the gas-phase dissociation IrS3 → IrS2 + S
functional: B2GP-PLYP-D3(BJ)//ωB97X-D3(BJ)
remark: not checked against measurements
bond dissociation energy at 0 K: 3.88 eV